Computed values

crystal, symmetry, case, functional, remark, result
Sn2NiCu5, No. 25, +2.4% uniaxial strain parallel to [001], DFT (LDA), -, density of states within about 0.2 eV of the Fermi energy 0.341 states/eV per atom; uniaxial tensile stress (negative in compression) 1.835 GPa
MoWO6, No. 123, at a pressure of 10 GPa, DFT-PBE, doubtful, density of states within about 0.2 eV of the Fermi energy 0.097 states/eV per atom
antiperovskite Co3SnC, Pm-3m, +1.2% biaxial strain in the (001) plane, WC, -, "density of states within about 0.2 eV of the Fermi energy 0.801 states/eV per atom; spin polarization near EF -16.37 %; largest on-site spin moment 0.574 μB; total energy per atom referenced to zero strain 3.822 meV/atom; average in-plane normal stress (+ tensile, − compressive) 4.611 GPa"
NiPt3Si4, No. 6, -, DFT-PBE, -, density of states within about 0.2 eV of the Fermi energy 0.287 states/eV per atom
RuVSi, No. 189, -, PW91, -, density of states within about 0.2 eV of the Fermi energy 1.159 states/eV per atom; spin polarization near EF 16.48 %; largest on-site spin moment 0.454 μB
Ni2SrAs2, No. 129, fixed SrPt2As2 cell, DFT-PBE, -, density of states within about 0.2 eV of the Fermi energy 0.741 states/eV per atom
Zn2SeTe, No. 187, fixed Mn2SeTe cell, PW91, -, density of states within about 0.2 eV of the Fermi energy 0.214 states/eV per atom; ⟨vF⟩ 4.686 10⁵ m/s
moncheite (PtTe2), -, -, LDA+SOC, -, density of states within about 0.2 eV of the Fermi energy 0.445 states/eV per atom
InAg, No. 187, +1% (11-20) biaxial strain, DFT-PBE, -, "density of states within about 0.2 eV of the Fermi energy 0.301 states/eV per atom; ⟨vF⟩ 11.47 10⁵ m/s; average in-plane normal stress (+ tensile, − compressive) -0.049 GPa"
BiV3Sb, No. 166, +1% (0001) biaxial strain, MS2, -, density of states within about 0.2 eV of the Fermi energy 1.008 states/eV per atom
AlSi2O6, C222, "-3% biaxial strain in the (001) plane, other dimensions held", DFT-PBEsol, -, "density of states within about 0.2 eV of the Fermi energy 0.685 states/eV per atom; total energy per atom referenced to zero strain 19.51 meV/atom; average in-plane normal stress (+ tensile, − compressive) -6.762 GPa"
Pd3Fe2Mn, No. 47, -, DFT-PBE, -, density of states within about 0.2 eV of the Fermi energy 0.597 states/eV per atom; spin polarization near EF -55.23 %; largest on-site spin moment 3.689 μB
W2NbZrN4, No. 25, -, DFT-PBEsol, -, density of states within about 0.2 eV of the Fermi energy 0.261 states/eV per atom
MgPtAgGa, F-43m, at 8 GPa, optB88-vdW, -, density of states within about 0.2 eV of the Fermi energy 0.309 states/eV per atom; ⟨vF⟩ 10.43 10⁵ m/s
Ti3VSi3Ge, No. 6, -, optB86b-vdW, -, density of states within about 0.2 eV of the Fermi energy 0.537 states/eV per atom
Li2MgHg, Fm-3m, -, DFT-PBE, -, density of states within about 0.2 eV of the Fermi energy 0.337 states/eV per atom; ⟨vF⟩ 9.872 10⁵ m/s